Calculated properties

formula	case	theory	remark	electron Schottky barrier height with polarization pointing away from the interface [eV]	electron barrier height for polarization directed toward the interface [eV]	Φp (P pointing away from the interface) [eV]	Φp (P pointing toward the interface) [eV]
(001) slab of Hf0.5Zr0.5O2 in the polar orthorhombic Pca2_1 phase between the SrO faces of shorted SrVO3(001) electrodes	8 cation planes thick, ordered alloy, cubic perovskite SrVO3 strained to fit the film, abrupt single-domain model, polarization counted from cubic fluorite	PBEsol on r²SCAN+rVV10 geometries	the same calculation in HSE06 missed its lab check; the electrode is strained by up to 6.8%; sensitive to spin	1.31	2.04	2.74	2.01
capacitor at V = 0 (film: wurtzite ZnO (0001), both electrodes: TiN (111) with N termination)	slab spanning 8 cation planes, NaCl-structure TiN constrained to the film's in-plane lattice, one domain	HSE06 band edges on the r²SCAN+rVV10 line-up	this method missed its lab check; an electrode reconstructed; an interface reacted	1.18	0.87	1.37	1.69
a shorted capacitor of polar (Pca21) Hf0.5Zr0.5O2 (001) between Si-ended CoSi2(001) electrodes	8 cation planes thick, ordered alloy, fluorite-type CoSi2 strained to fit the film, abrupt single-domain model, polarization counted from cubic fluorite, with 1/2 F added for each outermost cation at its top interface, polarized toward the top interface	PBEsol on r²SCAN+rVV10 geometries	the same calculation in HSE06 missed its lab check; the electrode is strained by up to 5.1%	1.27	1.28	2.75	2.74
polar o-phase (Pca21) Hf0.5Zr0.5O2 (111) layer between two grounded Rh (111) contacts	10 cation planes in the ordered alloy film, lattice mismatch taken up by straining the fcc rhodium, sharp-interface monodomain model, polarization relative to the cubic fluorite parent	r²SCAN+rVV10	the same calculation in HSE06 missed its lab check	2.07	2.18	2.52	2.41
a shorted capacitor of wurtzite Al0.67Sc0.33N (0001) between Mo(110) electrodes	8 cation planes thick, ordered alloy with zigzag chains of the rarer cation, bcc Mo strained to fit the film, abrupt single-domain model, with W in place of the metal of the electrode's first plane at its top interface, polarized toward the top interface	PBEsol on r²SCAN+rVV10 geometries	the same calculation in HSE06 missed its lab check	0.85	1.23	2.02	1.64
polar o-phase (Pca21) ZrO2 (111) layer between two grounded Pd (111) contacts	thickness 6 cation planes, fcc-Pd strained in plane to the ferroelectric, atomically sharp interfaces, monodomain, polarization with respect to the cubic fluorite phase	r²SCAN+rVV10	the same calculation in HSE06 missed its lab check	2.15	2.00	2.24	2.39
orthorhombic (Pca2_1) Hf0.5Zr0.5O2(001) ferroelectric capacitor with Mo(110) electrodes at zero bias	8 cation planes thick, ordered alloy, bcc Mo strained to fit the film, abrupt single-domain model, polarization counted from cubic fluorite, with Mg in place of all the outermost cations and 1 O removed for each outermost cation at its top interface, polarized toward the top interface	r²SCAN+rVV10	the same calculation in HSE06 missed its lab check; the film became distorted at an interface	1.69	2.31	2.92	2.30
short-circuited ZrN(110)/Hf0.5Zr0.5O2(001)/ZrN(110) capacitor with a ferroelectric Pca2_1 film	8 cation monolayers, chemically ordered, rocksalt ZrN epitaxially strained to the ferroelectric, atomically sharp interfaces, monodomain, P referenced to the Fm-3m fluorite phase	RPBE on r²SCAN+rVV10 geometries	the same calculation in HSE06 missed its lab check; the electrode is strained by up to 6.4%; an electrode reconstructed	0.96	0.73	3.19	3.42
a shorted capacitor of polar (Pca21) Hf0.5Zr0.5O2 (001) between N-ended TiN(111) electrodes	8 cation planes thick, ordered alloy, rock-salt TiN strained to fit the film, abrupt single-domain model, polarization counted from cubic fluorite, with 1 O removed for each outermost cation at its top interface, polarized away from the top interface	PBEsol with a finer k-mesh on r²SCAN+rVV10 geometries	the same calculation in HSE06 missed its lab check	2.03	4.01	2.10	0.12
short-circuited Pt(001)/BaTiO3(001)/Pt(001) capacitor with a tetragonal P4mm film	17 cation planes thick, ending in TiO2, fcc Pt strained to fit the film, abrupt single-domain model, with Sn in place of all the outermost cations at its top interface, polarized toward the top interface, reached by spontaneous reversal from the opposite polarity	r²SCAN+rVV10	the same calculation in HSE06 missed its lab check	0.47	1.59	1.77	0.66
orthorhombic (Pca2_1) ZrO2(001) ferroelectric capacitor with Cr(110) electrodes at zero bias	8 cation layers thick, bcc Cr strained to match the film, single domain with abrupt interfaces, polarization relative to cubic fluorite	PBEsol with a finer k-mesh on r²SCAN+rVV10 geometries	the same calculation in HSE06 missed its lab check	1.13	0.97	2.74	2.89